{"compound": "Ba2LaMnSe5", "space_group": "Cmc21", "method": "r2SCAN+rVV10", "rms displacement at 298 K (Ba, a) [Å]": 0.099, "rms displacement at 298 K (Ba, b) [Å]": 0.125, "rms displacement at 298 K (Ba, c) [Å]": 0.115, "rms displacement at 298 K (La, a) [Å]": 0.091, "rms displacement at 298 K (La, b) [Å]": 0.120, "rms displacement at 298 K (La, c) [Å]": 0.112}
{"compound": "ZnIn2SeS3", "space_group": "P1", "method": "r2SCAN+rVV10", "rms displacement at 298 K (Se, a) [Å]": 0.111, "rms displacement at 298 K (Se, b) [Å]": 0.105, "rms displacement at 298 K (Se, c) [Å]": 0.112, "rms displacement at 298 K (S, a) [Å]": 0.110, "rms displacement at 298 K (S, b) [Å]": 0.111, "rms displacement at 298 K (S, c) [Å]": 0.107}